According to r2SCAN and r2SCAN+rVV10, orthorhombic Y3AlSe6 (space group Cmc2_1) has a na of 2.606, a refractive index nb (E ∥ b) of 2.546 and a nc of 2.577.

At the r2SCAN + SOC level, La6CrO12 (space group R-3) (remark: The undoped crystal's own electrons and holes change the coefficient by 10 μV/K or more up to 10¹⁹ per cm³ at 900 K, and the second set's often at heavier doping and lower temperature too. Those values hang on the gap, and on giving electrons and holes the same relaxation time. r2SCAN usually makes a gap too narrow. HSE06 gives these bands a gap of 2.03 eV; The holes are so heavy that they may hop rather than move in bands, which the calculation assumes) shows an intrinsic S at T = 600 K (DOS scattering model) of 757 μV K⁻¹ and an intrinsic S at T = 900 K (DOS scattering model) of 548 μV K⁻¹.

According to DFT (r2SCAN), tetragonal La2RhIn8 (space group P4/mmm) has an upper limit of the phonon spectrum of 177 cm^-1, a phonon band centre of 103 cm^-1, a TD derived from the average phonon frequency of 197 K, a widest gap in the phonon density of states of 0 cm^-1, a vibrational energy at 0 K of 19.1 meV per atom and a gravimetric heat capacity at constant volume (298 K) of 0.206 J g⁻¹ K⁻¹.

According to HSE06 + SOC, trigonal Ca2Bi2Se5 (space group P-3m1) has an intrinsic S at T = 600 K (DOS scattering model) of -400 μV K⁻¹ and an intrinsic S at T = 900 K (DOS scattering model) of -267 μV K⁻¹.